DFT results

Task: estimate the HSEsol result for C10H8Br2F2N2Pd (P-1) (at 0.5 GPa).
Answer: calculated band gap 3.65 eV

Task: estimate the HSE result for ordered Rb0.5Li1.5S (C2/m) (+2.25% biaxial strain in the (100) plane, other dimensions held).
Answer: calculated band gap 4.01 eV

Task: estimate the HSE result for TiNi4Zn2Ge (P4/mmm) (P4/mmm order with 67% unlike pairs).
Answer: calculated band gap 0.00 eV

Task: estimate the HSE06+D3 result for C6H14Fe2N4O4Se2 (P-1).
Answer: calculated band gap 2.43 eV